DFT results

Formula & Case & Method & Remark & Result \\
\hline
bare (110) face of molybdenum & reaction GaCl3 → GaCl2* + Cl* at a full inhibitor layer of (dimethylamino)trimethylsilane (bound by SiMe3(NMe2) → SiC5H14N* + ½ H2; 2.0 per nm²), less one molecule per cell,, at a gas pressure of 10 Pa, in a 1.54 nm² simulation cell & transition-state theory on optB88-vdW//r2SCAN+rVV10 & not checked against measurements; an upper limit; other bonds change too; with estimated vibrations & log10 of the net turnover frequency in s⁻¹ at 150 °C, neglecting competing reactions 4.3; log10 of the net turnover frequency in s⁻¹ at 250 °C, neglecting competing reactions 4.2; log10 of the net turnover frequency in s⁻¹ at 350 °C, neglecting competing reactions 4.2 \\
Ni(CO)$_4$(ads) on NiAl(110) with Al/Ni termination & - & rev-vdW-DF2 & this method missed its lab check on binding energies & Gibbs adsorption energy within the harmonic approximation at 200 °C and 10 Pa 0.74 eV; Gibbs adsorption energy within the harmonic approximation at 300 °C and 10 Pa 1.00 eV; Gibbs adsorption energy within the harmonic approximation at 400 °C and 10 Pa 1.26 eV \\